crystal	system	method	remark	result
reaction CH₂CHCCH* + O* → CHCHCCH* + OH* on the Ru(101̄5) surface	-	rev-vdW-DF2	-	C–H distance in the transition state, breaking bond 1.45 Å; H–O distance in the transition state, forming bond 1.21 Å; imaginary frequency of the transition state (magnitude, rigid slab) 1351 cm⁻¹; net charge on the adsorbate at the saddle point (Bader partitioning) -1.52 e; E_ZPE(TS) − E_ZPE(IS) -0.14 eV
H loss from cyclo[CCHCH(O)CHCHCH]* to the surface, giving cyclo[CCCH(O)CHCHCH]* + H*, on Ir(211)	-	rev-vdW-DF2	-	C–H distance in the transition state, breaking bond 1.49 Å; imaginary frequency of the transition state (magnitude, rigid slab) 737 cm⁻¹; net charge on the adsorbate at the saddle point (Bader partitioning) -0.78 e; E_ZPE(TS) − E_ZPE(IS) -0.17 eV
reaction MoH2(EtCp)2* → MoH2(cyclo[C(CHCH3)CHCHCHCH])(EtCp)* + H* on Mo(110)	-	rev-vdW-DF2	it probably has a faster way to split	C–H distance in the transition state, breaking bond 1.46 Å; imaginary frequency of the transition state (magnitude, rigid slab) 906 cm⁻¹; net charge on the adsorbate at the saddle point (Bader partitioning) -1.58 e; E_ZPE(TS) − E_ZPE(IS) -0.14 eV
reaction Rh(C2H4)2(acac)* → Rh(CH3C(O)CHC(CH2)O)(C2H4)2* + H* on Rh(111) precovered with 23.5 B per nm²	1.57 nm² cell, acac: acetylacetonate	rev-vdW-DF2	the layer has a lower arrangement that the search missed; the search may have missed a lower arrangement of the layer	C–H distance in the transition state, breaking bond 1.71 Å; imaginary frequency of the transition state (magnitude, rigid slab) 946 cm⁻¹; net charge on the adsorbate at the saddle point (Bader partitioning) -0.29 e; E_ZPE(TS) − E_ZPE(IS) -0.15 eV
*CH₃OH → *CH₂OH + *H on the Al/Ir-terminated IrAl(110) facet	-	rev-vdW-DF2	-	C–H distance in the transition state, breaking bond 1.43 Å; imaginary frequency of the transition state (magnitude, rigid slab) 785 cm⁻¹; net charge on the adsorbate at the saddle point (Bader partitioning) -0.16 e; E_ZPE(TS) − E_ZPE(IS) -0.14 eV
reaction Ta((CH3)3CN)(N(CH3)2)3* → Ta(CH3C(CH2)(CH3)N)(N(CH3)2)3* + H* on Si-terminated TaSi2(10-12)	-	rev-vdW-DF2	-	C–H distance in the transition state, breaking bond 1.67 Å; imaginary frequency of the transition state (magnitude, rigid slab) 1064 cm⁻¹; net charge on the adsorbate at the saddle point (Bader partitioning) -1.95 e; E_ZPE(TS) − E_ZPE(IS) -0.21 eV
the reaction Ni(iPr-amd)* → Ni(CH3CH(CH3)NC(CH2)NCH(CH3)CH3)* + H* on Si-terminated NiSi2(111)	iPr-amd: N,N'-diisopropylacetamidinate	rev-vdW-DF2	the barrier may be too low, as DFT didn't follow the whole path	C–H distance in the transition state, breaking bond 1.85 Å; imaginary frequency of the transition state (magnitude, rigid slab) 379 cm⁻¹; net charge on the adsorbate at the saddle point (Bader partitioning) -1.37 e; E_ZPE(TS) − E_ZPE(IS) -0.22 eV